DFT results

PET-OMAD-S (machine-learned potential) run on Al₄As₃P (space group Amm2), 2 GPa finished: mean atomic volume = 21.7 Å³ per atom
HSE06 run on SiZn₃ (space group Cmmm) (remark: doubtful: it includes the strain energy of another functional's geometry) finished: E_form = 0.22 eV per atom
HISS run on NbO₆Pb₂Ti (space group P4/mmm), ε_biax = +1% in the (001) plane finished: computed energy band gap = 0.00 eV
PBEsol run on InLuN₄Sc₂ (space group Pmmm) finished: E_form = -1.42 eV per atom